We ran hybrid DFT (HSE06) on C_N–C_N in beta-Si₃N₄ (charge -1, spin 1/2, on the N site with 3 Si at a mean 1.73 Å and the N site with 3 Si at a mean 1.73 Å, about C3h symmetry, nucleus: N with 3 Si at 1.70 to 1.74 Å, 2.89 Å from the atom with the most spin, mean of 3 alike) (remark: this charge is never the stable one) and found that its principal ¹⁴N hyperfine value (smallest in size) is -1.71 MHz, its principal ¹⁴N hyperfine value (middle in size) is -2.69 MHz, its principal ¹⁴N hyperfine value (largest in size) is -2.83 MHz and its core-polarization part of the isotropic ¹⁴N hyperfine coupling is -0.25 MHz.
We ran hybrid DFT (HSE06) on a Nᵢ center in AlN (charge 0, spin 1/2, about Cs symmetry, nucleus: N with 1 N at 1.36 Å and 3 Al at 1.84 to 2.23 Å, part of the defect, 1.36 Å from the atom with the most spin) and found that its principal ¹⁴N hyperfine value (smallest in size) is -8.82 MHz, its principal ¹⁴N hyperfine value (middle in size) is -9.22 MHz, its principal ¹⁴N hyperfine value (largest in size) is 31.4 MHz and its core-polarization part of the isotropic ¹⁴N hyperfine coupling is -12.6 MHz.
We ran hybrid DFT (HSE06) on a Tiᵢ center in GaN (charge +2, spin 1, about C3v symmetry, nucleus: N with 4 Ga at 1.91 to 1.95 Å, 4.14 Å from the atom with the most spin, mean of 3 alike) and found that its principal ¹⁴N hyperfine value (smallest in size) is 1.31 MHz, its principal ¹⁴N hyperfine value (middle in size) is 1.31 MHz, its principal ¹⁴N hyperfine value (largest in size) is 1.74 MHz and its core-polarization part of the isotropic ¹⁴N hyperfine coupling is -0.08 MHz.